In4NAs2Sb (R3m), neutral Sb-on-In antisite (next to 1 As and 3 N), 32-atom cell, from the pure elements by rev-vdW-DF2 (remark: doubtful: it includes the strain energy of another functional's geometry) → formation energy 0.9 eV
CrAlSe3 (Cmc21, no. 36) by r2SCAN+rVV10 → electron effective mass 0.75 electron masses
Rb2IrO2F4 (C2/m, no. 12) by HSE06 → volume 17 Å³ per atom
Ba2Au2Al6Si3 (I4mm), neutral Al vacancy (5-fold site), 26-atom cell, from the pure elements by vdW-DF2 (remark: doubtful: it includes the strain energy of another functional's geometry) → formation energy 0.0 eV
HgSnBi2(11-20) (R-3m, no. 166), 4.4 Å thick by r2SCAN+rVV10 (remark: doubtful) → work function 4.5 eV
hexagonal YGaO3 (P63cm), As substituting for Ga, 1 in 6 by HSE06 → calculated widest gap near the Fermi level 3.193 eV, calculated gap between filled and empty levels 3.193 eV
Cs2NaScH6(110) (Fm-3m, no. 225), 12.5 Å thick by r2SCAN → surface energy 0.3 J/m²
Pt5In, (010)-oriented slab, ~12 Å thick, outermost Pt replaced by Ni by BLYP → density of states within about 0.2 eV of the Fermi level 1.171 states/eV per atom, spin polarisation near the Fermi level -45.31 %, largest spin moment on one atom 0.553 μB
HfZrCo2Ni2Zn2 (P-4m2, no. 115) by r2SCAN → density of states within about 0.4 eV of the Fermi level 0.687 states/eV per atom, energy of mixing from ZrCoNiZn and HfCoNiZn in the F-43m structure 0.445 meV/atom
AuCu3 (Pmmm, no. 47), Li_Au defect, 1/8 substitution by r2SCAN+SOC (remark: doubtful: it includes the strain energy of another functional's geometry) → substitution energy -0.3 eV
Hf2SiGeO8 (I-4m2) by r2SCAN → bulk modulus 234 GPa
Rb2LiVO4 (Cmc21, no. 36), neutral Vac_Rb defect (7-fold site), supercell size: 32 atoms by LDA+U → net spin moment of the cell 1.002 μB, largest spin moment on one atom 0.103 μB
Ag2In2SiS6 (Cc, no. 9), Sb_Si defect, 1/4 substitution by HSE06 (remark: doubtful: it includes the strain energy of another functional's geometry) → substitution energy 3.4 eV
YFe4Sn6 (I-42m, no. 121) by r2SCAN → formation energy 0.0 eV per atom
AlAs(110), 8.0 Å thick by HSE06@PBE → calculated band gap 1.9 eV; vs measured: bulk AlAs (F-43m): band gap 2.2 eV (298 K)
ScPt2Zn2Ga2(0001) (R-3m, no. 166), 20.7 Å thick by HSE06 → work function 3.8 eV